First-principles data

* NbSe2ICl [P-1]: HSE06+D3(BJ) calculated widest band gap in the vicinity of the Fermi level 1.800 eV, calculated gap between the highest occupied and lowest unoccupied levels 1.800 eV
* SnTiS4 [I-4], indium atom occupying a titanium lattice site, 1 out of 5: PBEsol calculated widest band gap in the vicinity of the Fermi level 0.997 eV, calculated gap between the highest occupied and lowest unoccupied levels 0.000 eV
* ZnCd2MgTe4 [Pmm2], sodium atom occupying a magnesium lattice site, 1 out of 4: HSE06 calculated widest band gap in the vicinity of the Fermi level 1.954 eV, calculated gap between the highest occupied and lowest unoccupied levels 0.000 eV
* Ga5PSb4 [I-4], neutral Sb-on-P antisite, 40-atom cell: r²SCAN calculated widest band gap in the vicinity of the Fermi level 0.731 eV, calculated gap between the highest occupied and lowest unoccupied levels 0.731 eV
* Ga3In5P6As2 [Pm], neutral gallium-on-indium antisite (site 2 of 5), 32-atom supercell: MS0 calculated widest band gap in the vicinity of the Fermi level 0.583 eV, calculated gap between the highest occupied and lowest unoccupied levels 0.583 eV
* thortveitite-type Sc2Ge2O7 [C2/m], silver atom occupying a scandium lattice site, dopant: Ag, 12.5%: PBEsol calculated widest band gap in the vicinity of the Fermi level 2.890 eV, calculated gap between the highest occupied and lowest unoccupied levels 0.656 eV
* Ca6Sn2O [P-3m1], neutral He interstitial, 27-atom cell: HSE06 calculated widest band gap in the vicinity of the Fermi level 0.253 eV, calculated gap between the highest occupied and lowest unoccupied levels 0.253 eV
* Mo2S3Te, ultrathin sheet: rev-vdW-DF2 calculated widest band gap in the vicinity of the Fermi level 1.311 eV, calculated gap between the highest occupied and lowest unoccupied levels 1.311 eV